First-principles data

* cubic diamond (carbon), complex formed by substitutional S and substitutional Al (SC–AlC), charge 0, spin 1/2, about Cs symmetry, nucleus: C with 4 C at 1.52 to 1.57 Å, 2.48 Å from the atom with the most spin, mean of 2 alike: PBEsol on HSE06 geometries isotropic ¹³C hyperfine coupling a 36.3 MHz, axial ¹³C hyperfine coupling b (A∥ = a + 2b) 0.81 MHz, net spin on the atom (in its Voronoi cell) 0.014 electrons
* 4H-silicon carbide, Zn replacing Si (ZnSi), 4H polytype, charge -1, spin 1/2, on the hexagonal site of Si, about Cs symmetry, nucleus: C with 4 Si at 1.88 to 1.90 Å, 6.32 Å from the atom with the most spin, mean of 2 alike: DD-PBE0 on HSE06 geometries isotropic ¹³C hyperfine coupling a 3.66 MHz, axial ¹³C hyperfine coupling b (A∥ = a + 2b) 2.87 MHz, net spin on the atom (in its Voronoi cell) 0.024 electrons